{"compound": "CdAc2Te4", "space_group": "#227", "method": "DFT-PBE", "formation energy from the elements [eV/atom]": -1.18}